Compound & Symmetry & Functional & Atomic volume [Å³ per atom] \\
\hline
RbFeW2O8 & P-3m1 & PBE+U & 19.0 \\
Hf1 Si8 Ti2 V1 & C222, orthorhombic & GGA-PBE & 14.4 \\